First-principles data

| formula | symmetry | system | theory | remark | result |
|---|---|---|---|---|---|
| Ca1 Cu4 La2 Si4 | #71 | neutral vacant Cu site (Va(Cu)) (4-fold site), 33-atom host supercell | N12 | - | density of states within about 0.4 eV of the Fermi level 0.487 states/eV per atom |
| W3Si5C8 | Cm | - | optPBE-vdW | - | density of states within about 0.4 eV of the Fermi level 0.219 states/eV per atom |
| Ag1 Al4 Au2 Pt1 | #4 | - | AM05 | - | density of states within about 0.4 eV of the Fermi level 0.186 states/eV per atom |
| C7 Ta3 Ti2 V2 | #166 | - | PBEsol | - | density of states within about 0.4 eV of the Fermi level 0.354 states/eV per atom; shear modulus (Hill average) 224.7 GPa; Young's modulus (Hill average) 543.4 GPa; elastic constant C11 603.7 GPa; elastic constant C12 154.3 GPa; elastic constant C13 179.9 GPa |
| Y3Ag2Si4 | C2/m | - | LDA | - | density of states within about 0.4 eV of the Fermi level 0.385 states/eV per atom |
| V9W | P21/m | - | r2SCAN | - | density of states within about 0.4 eV of the Fermi level 1.447 states/eV per atom |
| CaRh3O4 | Pm-3n | neutral O vacancy, 32-atom cell | LDA | doubtful: the average over energy may be far from the value at the Fermi level itself, and can even change the other way | density of states within about 0.4 eV of the Fermi level 0.898 states/eV per atom |
| Ba1 Ge2 Pd1 Rh1 | #119 | Au substituting for Pd (Au(Pd)), 1-in-5 replacement | PBEsol | - | density of states within about 0.4 eV of the Fermi level 0.669 states/eV per atom |